formula & symmetry & system & theory & remark & ⁶⁹Ga nuclear quadrupole coupling eQV_zz/h [MHz] & Voronoi atomic spin population ρ [electrons] \\
\hline
monoclinic gallium(III) oxide & - & Li-S pair (Li_Ga–S_O), charge -1, spin 1/2, on the Ga site with 4 O at a mean 1.84 Å and the O site with 3 Ga at a mean 1.91 Å, about Cs symmetry, nucleus: Ga with 5 O at 1.94 to 2.13 Å and 1 S at 2.30 Å, 2.3 Å from the atom with the most spin, mean of 2 alike & PBEsol on HSE06 geometries & this charge is never the stable one & -11.8 & -0.001 \\
wurtzite GaN & P63mc & B on Ga's site next to Cd on Ga's site, charge 0, spin 1/2, about C1 symmetry, nucleus: Ga with 4 N at 1.93 to 2.00 Å, 4.39 Å from the atom with the most spin & r2SCAN on HSE06 geometries & - & 9.83 & 0.010 \\